First-principles data

Compound; Space group; Case; Theory; Remark; E_vac − EF [eV]
tetragonal CaPd2PAs; I4mm; (100) facet, 6.3-Å-thick slab; WC; -; 3.79
Co2PtNi2; -; (001) film, about 8 Å thick ({110} on the underlying tetragonal axes); r2SCAN; -; 4.19
orthorhombic palladium tin phosphide (Pd2SnP); Pnma; (010) facet, 9.2-Å-thick slab; PBEsol; -; 4.68
monoclinic intermetallic Pd8CuIn2; C2/m; (100) facet, 6.7-Å-thick slab; r2SCAN; -; 4.44
orthorhombic intermetallic Au2Al; Cmc21; (010) facet, 8.9-Å-thick slab; HSE06; -; 4.65
HfZr2Rh3; -; (001) film, about 15 Å thick (on the ordered crystal's own axes); HSE06; -; 4.04
orthorhombic intermetallic Ta3Mo; Pmma; (100) facet, 11.5-Å-thick slab; r2SCAN+SOC; -; 4.79
monoclinic intermetallic Ag5Cu2; C2/m; (100) facet, 9.5-Å-thick slab; HSE06; -; 4.14
trigonal intermetallic Fe2CoNi3; P-3m1; (11-20) facet, 7.4-Å-thick slab; HSEsol; doubtful: the cells may be in different spin or electronic states, so their differences needn't come from the stated change; 4.10
intermetallic RuAgCu2; -; slab cut parallel to the (11-20) plane, ~8 Å thick, outermost Ag replaced by Mg; PBEsol; -; 3.92
tetragonal intermetallic TaRh2Ga; P4/mmm; (110) facet, 8.1-Å-thick slab; PBEsol; -; 4.61
tetragonal plutonium manganese silicide (PuMn2Si2); I4/mmm; (100) facet, 3.8-Å-thick slab; LDA; -; 3.95